{"compound": "ordered Al₀.₂Ga₀.₈Sb₀.₄As₀.₆", "space_group": "Cm", "method": "GGA-PBEsol", "remark": "doubtful: the gap is so narrow that the bands may be inverted", "mean electron mass [electron masses]": 0.03}
{"compound": "ordered In₀.₂Al₀.₂Ga₀.₆P₀.₂As₀.₈", "space_group": "Cm", "method": "GGA-PBEsol", "mean electron mass [electron masses]": 0.05}
{"compound": "TlSbF₆", "space_group": "R3̄", "method": "MS-B86bl", "mean electron mass [electron masses]": 1.10}
{"compound": "CuCNO", "space_group": "P6₃mc", "method": "TASK", "mean electron mass [electron masses]": 0.68}
{"compound": "IrPTe", "space_group": "P2₁3", "method": "GGA-PBEsol", "mean electron mass [electron masses]": 0.57}
{"compound": "ordered LiIn₀.₅Al₀.₅Se₂", "space_group": "I4̄", "method": "PBEsol+D3", "mean electron mass [electron masses]": 0.25}
{"compound": "ordered Cs₀.₅K₀.₅TlO", "space_group": "Cm", "method": "GGA-PBEsol", "mean electron mass [electron masses]": 0.44}
{"compound": "ordered RbCd₀.₅Zn₀.₅As", "space_group": "P6̄m2", "method": "HSE", "mean electron mass [electron masses]": 0.06}
{"compound": "Mg₂GeO₄", "space_group": "P3̄m1", "method": "AM05", "mean electron mass [electron masses]": 0.37}
{"compound": "Pb₂MgS₃", "space_group": "Immm", "method": "GGA-PBEsol", "mean electron mass [electron masses]": 0.24}
{"compound": "BaSeI", "space_group": "Immm", "method": "MVS", "mean electron mass [electron masses]": 0.94}
{"compound": "In₃Al₂GaP₅Bi", "space_group": "Cm", "method": "HSEsol", "mean electron mass [electron masses]": 0.14}
{"compound": "ordered Cd₀.₅Hg₀.₂₅Zn₀.₂₅Te", "space_group": "Amm2", "method": "TASK", "mean electron mass [electron masses]": 0.10}
{"compound": "Ba₃NAs", "space_group": "P6₃/mmc", "method": "HISS", "mean electron mass [electron masses]": 0.35}
{"compound": "InLiCs₂Cl₆", "space_group": "P3̄m1", "method": "r²SCAN-L", "mean electron mass [electron masses]": 0.79}
{"compound": "ordered Cd₀.₃₇₅Zn₀.₆₂₅S₀.₇₅Se₀.₂₅", "space_group": "P3m1", "method": "r²SCAN", "mean electron mass [electron masses]": 0.17}
{"compound": "ordered Ba₀.₅Ca₀.₅S₂", "space_group": "P2/c", "method": "r²SCAN", "mean electron mass [electron masses]": 0.73}
{"compound": "TlIn4I5", "space_group": "Immm", "method": "DFT-LDA", "remark": "doubtful", "mean electron mass [electron masses]": 0.23}
{"compound": "ThCaI₄Br₂", "space_group": "C2", "method": "HSE06+D3(BJ)", "mean electron mass [electron masses]": 0.78}
{"compound": "ordered Cd₀.₈₇₅Zn₀.₁₂₅Te", "space_group": "P3m1", "method": "SG4", "mean electron mass [electron masses]": 0.07}
{"compound": "B₄P₂AsSb", "space_group": "Amm2", "method": "r²SCAN", "mean electron mass [electron masses]": 0.30}
{"compound": "Li2PbI4", "space_group": "C2/m", "method": "r²SCAN", "mean electron mass [electron masses]": 0.46}
{"compound": "ZnTiF6", "space_group": "C2/m", "method": "r²SCAN", "remark": "doubtful", "mean electron mass [electron masses]": 5.88}
{"compound": "ordered CsBeBr₀.₅Cl₂.₅", "space_group": "Cm", "method": "GGA-PBEsol", "mean electron mass [electron masses]": 0.39}